Computed values

## Sr3O2S [P-3m1]
MACE-MPA-0 (machine-learned potential) results
lowest zone-center optical phonon frequency (negative if imaginary): 75.43 cm-1

## ordered Hf₀.₅Zr₀.₅BiBr, isolated sheet, biaxial strain ε_∥ = +1.5%
PET-OMat-S (machine-learned potential) results
E_strained − E_unstrained: 2.413 meV per atom
avg. in-plane σ_2D (tension > 0): 0.620 N/m

## GaAl₂BN₄ [P6̄m2]
MACE-MPA-0+D3(BJ) (machine-learned potential) results
remark: doubtful: it relaxed to a cell whose proportions differ from the given one's by over 8%
K_0: 82 GPa

## Y₄Ga₃BN₈ [Pm]
PET-OMat-S (machine-learned potential) results
remark: without LO-TO splitting
maximum zone-center phonon frequency (no LO-TO splitting): 1607 cm-1

## TiNbRu₂ [P4/mmm], [110] axis strained uniaxially by -1.5%
PET-OMat-S (machine-learned potential) results
E_strained − E_unstrained: 2.129 meV per atom
uniaxial stress (+ tensile, − compressive): -2.949 GPa

## BHfN₂Cl [I4̄m2]
PBEsol results
remark: doubtful
CBM effective mass: 1.22 m_e

## Na₂SO [P31m]
PBE results
length of lattice vector a: 7.176 Å
c: 4.841 Å
calculated density: 2.170 g/cm3
average nearest-neighbour interatomic distance: 2.056 Å

## ordered Ge₀.₅Si₀.₅O₂ [C2], [001] axis strained uniaxially by -1.5%
PBE results
length of lattice vector a: 5.015 Å
lattice parameter b: 9.014 Å
c: 8.387 Å
calculated density: 2.886 g/cm3
average nearest-neighbour interatomic distance: 1.653 Å
shortest O–neighbor distance in the first coordination shell: 1.614 Å